DFT results

Formula	Space group	System	Method	Remark	Result
gallium selenide GaSe<sub>2</sub>	P-1	-	r2SCAN+D4	-	energy of formation -0.49 eV per atom
zirconium niobium carbide ZrNb<sub>5</sub>C<sub>4</sub>	C2/m	interstitial beryllium	DFT (r2SCAN)	-	binding energy of one added Be atom -0.29 eV; volume that one added Be atom takes up 7.5 Å³; change of the cell's net moment with one Be atom added 0.00 μB
barium antimonate	P-31m	-	DFT (r2SCAN)	-	bulk modulus 96 GPa
Dy2MgZrO6	P21/c	-	hybrid DFT (HSE06)	4f levels left out	calculated band gap 6.15 eV
Ho-Ga compound HoGa	Pm-3m	-	DFT (r2SCAN)	4f moments left out	net moment 0.00 μB per atom
magnesium bismuth antimonide Mg<sub>3</sub>BiSb	P3m1	(11-20)-oriented surface	DFT (r2SCAN)	-	adsorption energy of whole H2 in r2SCAN -0.15 eV
Hf-Ru-Os compound Hf<sub>2</sub>RuOs	Fm-3m	(331)-oriented surface	DFT (r2SCAN)	-	work function 4.11 eV
Nd2Co3Al9	Cmcm	-	DFT (r2SCAN)	-	volume 16.1 Å³ per atom
tantalum iron arsenide TaFeAs	Pnma	-	DFT (r2SCAN)	-	bulk modulus 158 GPa
Pt-Al-Sn compound Pt<sub>15</sub>AlSn<sub>4</sub>	P4/mmm	(115)-oriented surface	DFT (r2SCAN)	-	adsorption energy of whole H2O in r2SCAN -0.64 eV
barium molybdenum oxide Ba<sub>4</sub>Mo<sub>3</sub>O<sub>10</sub>	P2<sub>1</sub>	-	hybrid DFT (HSE06)	-	energy of formation -2.43 eV per atom
CuAlSiTe4	I-4	(110) surface	r2SCAN+rVV10	may be polar	surface energy 0.61 J/m²